## PH$_3$* → PH$_2$* + H* on Ru(0001)
r²SCAN+rVV10//rev-vdW-DF2 results
remark: the same calculation in rev-vdW-DF2 missed its lab check; the saddle is mainly another motion than the bond's breaking
activation barrier relative to the adsorbed reactant: 0.04 eV
TS energy vs. gas-phase reactant: -1.81 eV

## Ni3Al (Pm-3m), B trapped at a vacancy of Al, B next to 8 Ni, including the vacancy's formation, B taken from B2H6 with release of H2, removed Al referred to the pure element
r2SCAN results
remark: not checked against measurements; run without spin, though r2SCAN would give the crystal moments
heat of solution without zero-point correction: 2.62 eV
ZPE-corrected solution energy: 2.24 eV

## amorphous SiO2 with 4.1 OH per nm², WCl5 adsorbed on a full inhibitor layer of bis(dimethylamino)dimethylsilane (bound by SiMe2(NMe2)2 + H* → SiC4H12N* + C2H7N; 2.1 per nm²), less one molecule per cell,, 1.45 nm² cell, gas at 10 Pa
transition-state theory on rev-vdW-DF2//r²SCAN+rVV10 results
remark: not checked against measurements; a better pose may have been missed; one patch of a glass that a learned potential made; the reference layer relaxed to a lower form; the slab has a lower form; with estimated vibrations
log10 of the equilibrium fractional coverage of the molecular (non-dissociated) precursor state at 400 °C, ignoring its reactions: -7.9

## cyclo[CH(O)CH$_2$CH$_2$CHCHCH$_2$CH$_2$CH]* on Ir(111)
optB88-vdW//rev-vdW-DF2 results
remark: the same calculation in rev-vdW-DF2 missed its lab check; some starts fell apart, so it may be short-lived
formation energy relative to H$_2$O(g), CH$_4$(g) and H$_2$(g): 6.83 eV

## Rh(CO) adsorbed on AlCl-precovered Rh(111) with 9.9 AlCl per nm², lateral cell area: 1.01 nm²
rev-vdW-DF2 results
remark: the surface itself rearranges; the layer rearranges into a higher form than its reference, and a lower one may exist
shortest Rh(adsorbate)–Rh(surface) bond length: 2.66 Å
d(Rh–C) in the adsorbate: 1.87 Å
d(C–O) in the adsorbate: 1.15 Å

## monoclinic HfO2 (P21/c), Sn on Hf's site, charge -1, spin 1/2, about C1 symmetry
r²SCAN on HSE06 geometries results
remark: this charge is never the stable one
N↑ − N↓ summed over all Hf atoms: 0.10 electrons
N↑ − N↓ summed over all O atoms: 0.50 electrons
N↑ − N↓ summed over all Sn atoms: 0.40 electrons

## polar orthorhombic (Pca21) HfO2 with Gd on 12.5% of the cation sites and compensating vacancies on 3.12% of the O sites, (001) film at -2% biaxial strain, one quasi-random Hf28Gd4O62 cell
PBEsol results
remark: not checked against measurements
lattice parameter a: 5.145 Å
b-axis lattice constant: 4.962 Å
c lattice parameter: 5.186 Å

## bare Cu(111), reaction SiH2(NEt2)2 → C8H21N2Si* + H* (by C-H scission; SiH2(NEt2)2 = bis(diethylamino)silane), 1.48 nm² cell, gas at 10 Pa
transition-state theory on r²SCAN+rVV10 results
remark: this method missed its lab check on sticking probabilities; with estimated vibrations
log10 of the attempt frequency for reaction from the adsorbed state in s⁻¹ at 250 °C: 13.4
lg(k/s⁻¹) for the reaction starting from the adsorbed state, 250 °C: 4.8

## Li + Mn system (two neutral atoms in free space), lowest state found, E(AB) − E(A) − E(B)
scalar-relativistic Hartree-Fock results
remark: not checked against measurements
pair interaction energy at an interatomic distance of 0.3 Å: 708.6 eV
pair interaction energy at an interatomic distance of 0.35 Å: 482.3 eV
pair interaction energy at an interatomic distance of 0.4 Å: 340.7 eV
pair interaction energy at an interatomic distance of 0.45 Å: 249.2 eV
pair interaction energy at an interatomic distance of 0.5 Å: 188.0 eV
pair interaction energy at an interatomic distance of 0.6 Å: 113.8 eV

## amorphous InGaZnO4, O atom (bonded to 1 In and 2 Zn; to 2 In and 2 Zn without the defect; 3.97 Å from the defect) at an O vacancy (charge +2; the missing O was bonded to 1 Ga and 3 Zn; nearest metals Zn at 2.1 Å, Zn at 2.1 Å, Ga at 2.1 Å, Zn at 2.3 Å and Ga at 3.1 Å)
r2SCAN results
remark: not checked against measurements; a learned potential made the glass; without the cell's charged background, about 0.2 eV higher per unit of positive charge; with the core hole its sign may differ
O 1s BE shift (initial state only) vs. mean O BE of the defect-free film: 0.04 eV
initial-state oxygen 1s core-electron binding energy minus that of the same atom without the defect: 0.01 eV

## gaseous AlCl2(SH)
PBE0-D3(BJ) results
total dipole moment: 1.02 D
E(HOMO): -8.28 eV
theoretical H-L gap: 6.99 eV
ZPE correction to the electronic energy: 34.0 kJ mol⁻¹
absolute entropy at 298 K (standard state): 338 J/(mol K)
ω of the strongest IR band (harmonic): 603 cm⁻¹

## Si(100)-(2×1), with one Cl on each dimer atom, surface Cl atom (bonded to Si; 1.7 Å below the adsorbate-free surface's top heavy atom) beside intact adsorbed RuO4, coverage 0.85 per nm²
r²SCAN on r²SCAN+rVV10 geometries results
remark: at best metastable, as a reacted form is lower; a bond of the surface opens
Bader charge on Cl in the ground state: -0.73 e
QTAIM charge of Cl in the presence of the core hole, including the hole's charge: -0.09 e

## otherwise clean GaAs(110), reaction Ga(CH3)2* → GaCH3* + CH3* (decomposition of an adsorbed fragment; the group's CH3 moves to a surface Ga atom that is bonded to its site, and its Ga atom bonds to a surface As atom that is two bonds from its site) at two bonded surface atoms (Ga-CH3 and As-Ga(CH3)2), 1.35 nm² cell
HSE06-D3(BJ)//r²SCAN+rVV10 results
remark: r2SCAN+rVV10 missed its lab check on barriers; a lower path may exist
activation energy: 0.71 eV
reverse barrier: 0.46 eV

## N_2O≡Si dangling bond near the Si(001)/Si$_2$N$_2$O interface, at a depth of 3.5 Å in amorphous Si$_2$N$_2$O from interface 1
HSE06 results
remark: one site in one model; this method missed its lab check
U_eff (q = 0): 1.80 eV

## w-GaN:Yb with Yb at 4.17% of cation sites, zero stress, single Ga$_{46}$Yb$_2$N$_{48}$ SQS, lowest-energy unconstrained switching path found, 48 f.u. reversed
r²SCAN+rVV10 results
remark: 4f levels left out
transition-state volume per cation: 23.59 Å³
(c/a)_TS: 1.643
theoretical E$_{gap}$ (at the transition state): 2.16 eV

## protolytic elimination of H$_2$ from GeH$_4$ + CH$_3$OH to form GeH$_3$OCH$_3$ in the gas phase
r²SCAN-D4//ωB97X-D3(BJ) results
enthalpy change of the reaction at 298 K: -16.2 kJ mol⁻¹